Compound, Functional, Binding energy [eV], Log10 of the threshold drift in mV, Log10 of the gate leakage in A/cm², Log10 of the telegraph noise in µV
"HfO₂:Zr (2 nm, uncomplexed Zr) on SiO₂ (1.3 nm)", "VASP (HSE06 single points, Freysoldt)", 0.000, -0.826, -2.95, 1.96